Compound	Symmetry	measured	Theory	Result
rhombohedral GaGeSe	R-3m	-	HSE06 hybrid DFT	computed minimum vertical gap between the valence and conduction bands 1.03 eV
Cu2SnTeSe2	Cmc21	-	HSE06 hybrid DFT	computed minimum vertical gap between the valence and conduction bands 0.49 eV
orthorhombic In2SiO5	Pnnm	-	PBE0	computed minimum vertical gap between the valence and conduction bands 4.76 eV; bandgap calculated with spin–orbit coupling (SOC) 4.61 eV; theoretical density 4.90 g/cc; energy above the convex hull of competing phases 53 meV per atom
tetragonal Ba2AmZrO6	P4/mmm	-	HSE06 hybrid DFT	computed minimum vertical gap between the valence and conduction bands 2.62 eV
forsterite (Mg2SiO4)	Pnma	band gap 8.4 eV (forsterite, single crystal), density 3.22 g/cm³ (forsterite, specific gravity)	r2SCANh	computed minimum vertical gap between the valence and conduction bands 6.62 eV; theoretical density 3.25 g/cc; energy above the convex hull of competing phases -27 meV per atom
monoclinic SrSn(AsO4)2	C2/m	-	HSE06 hybrid DFT	computed minimum vertical gap between the valence and conduction bands 4.79 eV; theoretical density 4.61 g/cc; energy above the convex hull of competing phases 6 meV per atom
α-WO3	P4/nmm	WO3 (P21/c): smallest direct gap 3.5 eV (direct optical gap, photoelectrochemical), density 7.1369 g/cm³ (specific gravity)	r2SCANh	computed minimum vertical gap between the valence and conduction bands 1.64 eV; theoretical density 6.96 g/cc; energy above the convex hull of competing phases 11 meV per atom
tetragonal CaBeSn2P4	I-4	-	B3LYP	computed minimum vertical gap between the valence and conduction bands 1.82 eV; bandgap calculated with spin–orbit coupling (SOC) 1.79 eV; theoretical density 3.41 g/cc; energy above the convex hull of competing phases 166 meV per atom
cubic AgBC4N4	P-43m	-	r2SCAN meta-GGA	computed minimum vertical gap between the valence and conduction bands 4.71 eV
Sc2TeS2	Immm	-	HSE06 hybrid DFT	computed minimum vertical gap between the valence and conduction bands 2.13 eV
orthorhombic SrBi2Ta2O9	Cmc2_1	band gap 3.94 eV (photoconductivity), density 8.785 g/cm³ (orthorhombic layered perovskite, theoretical density from lattice constants)	HSE06 hybrid DFT	computed minimum vertical gap between the valence and conduction bands 3.81 eV; theoretical density 8.60 g/cc; energy above the convex hull of competing phases -12 meV per atom
monoclinic RbPO3	P2_1/c	-	HSE06 hybrid DFT	computed minimum vertical gap between the valence and conduction bands 7.15 eV
monoclinic Ti3SnO8	P2	-	HSE06 hybrid DFT	computed minimum vertical gap between the valence and conduction bands 4.17 eV; bandgap calculated with spin–orbit coupling (SOC) 4.01 eV
monoclinic Ga8O5(BO4)(BO3)3	Cm	Ga8O5(BO4)(BO3)3 (C2/m): band gap 4.46 eV (powder, hydrothermal synthesis)	HSE06 hybrid DFT	computed minimum vertical gap between the valence and conduction bands 4.84 eV
CaZn3Se4	I-42m	-	HSE06 hybrid DFT	computed minimum vertical gap between the valence and conduction bands 2.53 eV; bandgap calculated with spin–orbit coupling (SOC) 2.40 eV; theoretical density 4.42 g/cc; energy above the convex hull of competing phases 118 meV per atom
monoclinic IrSbSe4	C2/m	-	HSE06 hybrid DFT	computed minimum vertical gap between the valence and conduction bands 1.12 eV